Simulation summary

hybrid DFT (HSE06) run on Al2SeS, atomically thin sheet, bilayer, parallel stacking, Se above a hollow site (remark: doubtful) finished: IP = 6.4 eV
r2SCAN+rVV10 run on CdCl2, sheet finished: IP = 8.4 eV
optB86b-vdW run on molybdenum ditelluride, atomically thin sheet, parallel bilayer, Te-on-Mo stacking (remark: doubtful) finished: IP = 5.0 eV
PBE0+D3(BJ)-ATM run on InGaTe2, atomically thin sheet, parallel bilayer, Te-on-Te stacking (remark: doubtful) finished: IP = 5.8 eV
r2SCAN+D4 run on InAlO3, sheet (remark: doubtful) finished: IP = 8.4 eV
r2SCAN+rVV10 run on PbHgTe2, sheet, two layers, parallel, Te over Te (remark: doubtful) finished: IP = 5.3 eV
HSE03 run on ScSbSe2Te, atomically thin sheet, 180°-twisted bilayer, Te-on-Se stacking (remark: doubtful: the smearing may have much effect on the result) finished: IP = 4.0 eV
r2SCAN+rVV10 run on Bi2Se3, sheet finished: IP = 6.2 eV
DFT-LDA run on Sb2Se2Te, atomically thin sheet, parallel bilayer, Se-on-Te stacking finished: IP = 5.3 eV
DFT-LDA run on BiSbSe3, atomically thin sheet, two monolayers stacked with a 180° twist, selenium above deeper-lying selenium (remark: doubtful) finished: IP = 5.7 eV
DFT-LDA run on Hf2N2IBr, atomically thin sheet (remark: doubtful) finished: IP = 5.5 eV
DFT-LDA run on PtO2, sheet, two layers, parallel, O over O finished: IP = 6.9 eV
hybrid DFT (HSE06) run on ZrSSe, atomically thin sheet (remark: doubtful) finished: IP = 6.2 eV
hybrid DFT (HSE06) run on magnesium iodide, atomically thin sheet, two stacked monolayers, same orientation, iodine above deeper-lying iodine finished: IP = 7.0 eV
rev-vdW-DF2 run on tungsten disulfide, atomically thin sheet, 180°-twisted bilayer, S-on-W stacking finished: IP = 5.5 eV
PBE+D3(BJ) run on molybdenum disulfide, atomically thin sheet, parallel bilayer, S-on-S stacking finished: IP = 5.7 eV
HSE06@PBE run on thallium(I) oxide, atomically thin sheet finished: IP = 5.3 eV
DFT (r2SCAN) run on ScBiSe2Te, sheet, two layers, parallel, Te over Sc (remark: doubtful) finished: IP = 6.5 eV
HSE06@PBE run on AsSbSe2Te, atomically thin sheet (remark: doubtful) finished: IP = 5.7 eV
PBE+D3(BJ) run on WSTe, sheet, two layers, parallel, S over Te (remark: doubtful) finished: IP = 3.1 eV
hybrid DFT (HSE06) run on gallium selenide, atomically thin sheet, 180°-twisted bilayer with Se in the hollow position finished: IP = 5.9 eV
PBE+D3(BJ) run on copper(I) iodide, atomically thin sheet, 180°-twisted bilayer with I in the hollow position finished: IP = 4.7 eV
DFT (r2SCAN) run on In2TeSe, atomically thin sheet, parallel bilayer, Se-on-Te stacking (remark: doubtful) finished: IP = 5.3 eV
r2SCAN+D3(BJ) run on BiSbSTe2, atomically thin sheet (remark: doubtful) finished: IP = 6.3 eV
PBE+D3(BJ) run on tin disulfide, atomically thin sheet, two stacked monolayers, same orientation, sulfur above deeper-lying sulfur finished: IP = 6.7 eV
hybrid DFT (HSE06) run on WSSe, atomically thin sheet, 180°-twisted bilayer with S in the hollow position (remark: doubtful) finished: IP = 4.8 eV
PBE+D4 run on MgCl2, sheet finished: IP = 8.2 eV
r2SCAN+rVV10 run on InSe, sheet, two layers, parallel, Se over a hollow finished: IP = 5.9 eV
DFT-LDA run on Ge2Sb2S5, atomically thin sheet, parallel bilayer, S-on-Sb stacking finished: IP = 5.7 eV
PBE+D3(BJ) run on InGaSe2, atomically thin sheet, 180°-twisted bilayer, Se-on-Ga stacking (remark: doubtful) finished: IP = 5.4 eV
PBE+D3(BJ) run on PtS2, sheet, two layers, turned 180°, S over a deeper S (remark: doubtful) finished: IP = 5.7 eV
PBE+D2 run on GeSb2Te4, sheet (remark: doubtful) finished: IP = 4.5 eV